Computed values

With r²SCAN, we obtain for a Ga atom (bonded to 4 O at 1.82 to 1.87 Å) (the highest in coupling of 3 such) in a-InGaZnO4 at a low density of 5.53 g/cm³ (undefected host, quenched structure no. 1) (remark: such values missed their lab check; a learned potential made the glass) a NQCC C_Q for Ga-71 of 17.1 MHz and a quadrupole asymmetry parameter η of 0.61. Calculations on a Ga atom (bonded to 4 O; 3.59 Å from the defect) at an O vacancy holding two H (charge +2; as one H on metal and a hydroxyl; the missing O was bonded to 2 In, 1 Ga and 1 Zn; nearest metals Ga at 1.7 Å, In at 2.2 Å, Zn at 2.6 Å, In at 2.7 Å and Ga at 3.7 Å) in amorphous In-Ga-Zn oxide (In:Ga:Zn = 1:3:2) with r²SCAN (remark: such values missed their lab check; a learned potential made the glass) yield a NQCC C_Q for Ga-71 of -19.2 MHz and a quadrupole asymmetry parameter η of 0.33. Calculations on a Ga atom (bonded to 4 O; 3.17 Å from the defect) at an O vacancy holding one H (charge -1; as H on metal; the missing O was bonded to 2 In and 1 Ga; nearest metals In at 1.8 Å, In at 2.2 Å, Ga at 2.9 Å, Ga at 3.2 Å and Ga at 3.2 Å) in non-crystalline In-Ga oxide of metal composition In:Ga = 2:1 with r²SCAN (remark: such values missed their lab check; a learned potential made the glass; it may ionize in a larger cell; metals trap two of the electrons, and in HSE06 such forms are almost never as stable as charge +1) yield a NQCC C_Q for Ga-71 of 27.0 MHz and a quadrupole asymmetry parameter η of 0.40. Calculations on a Ga atom (bonded to 5 O; 3.63 Å from the defect) at an O vacancy (charge +2; the missing O was bonded to 2 Ga; nearest metals Ga at 2.4 Å, Ga at 2.7 Å, Ga at 3.0 Å, Ga at 3.3 Å and Ga at 3.5 Å) in non-crystalline Ga2O3 with HSE06 on r²SCAN geometries (remark: such values missed their lab check; a learned potential made the glass; the sign means little, as η is near 1) yield a NQCC C_Q for Ga-71 of -19.2 MHz. Calculations on a Ga atom (bonded to 5 O at 1.87 to 2.00 Å) in non-crystalline Ga-Zn oxide of metal composition Ga:Zn = 5:1 (undefected host, quenched structure no. 1) with HSE06 on r²SCAN geometries (remark: such values missed their lab check; a learned potential made the glass) yield a NQCC C_Q for Ga-71 of 11.2 MHz. With r²SCAN, we obtain for a Ga atom (with a share of the trapped electrons; neighbours O at 1.98, 2.04, 2.04 and 2.05 Å; nearest metal Ga at 2.56 Å; 1.64 Å from the defect) at an O vacancy (charge 0; the missing O was bonded to 3 Ga; nearest metals Ga at 1.5 Å, Ga at 1.6 Å, Ga at 2.3 Å, In at 3.1 Å and Ga at 3.4 Å) in non-crystalline In-Ga oxide of metal composition In:Ga = 1:5 (remark: such values missed their lab check; a learned potential made the glass) a NQCC C_Q for Ga-71 of -9.5 MHz and a quadrupole asymmetry parameter η of 0.37. Calculations on a Ga atom (bonded to 4 O; 2.24 Å from the defect) at interstitial H (charge -1; as H on metal; nearest metals Zn at 1.6 Å, Ga at 2.2 Å, Ga at 2.4 Å, Ga at 2.9 Å and Ga at 3.0 Å) in non-crystalline Ga-Zn oxide of metal composition Ga:Zn = 1:1 with LAK on r²SCAN geometries (remark: such values missed their lab check; a learned potential made the glass; usually not the lowest form at this charge; the sign means little, as η is near 1) yield a NQCC C_Q for Ga-71 of -22.8 MHz. Calculations on a Ga atom (bonded to 4 O; 3.18 Å from the defect) at an O vacancy holding two H (charge 0; as two H on metals; the missing O was bonded to 3 In and 1 Zn; nearest metals Zn at 2.1 Å, In at 2.2 Å, In at 2.3 Å, In at 2.5 Å and Zn at 3.1 Å) in amorphous InGaZnO_x (In/Ga/Zn molar ratio 4/2/3) with HSE06 on r²SCAN geometries (remark: such values missed their lab check; a learned potential made the glass; the sign means little, as η is near 1) yield a NQCC C_Q for Ga-71 of -16.2 MHz.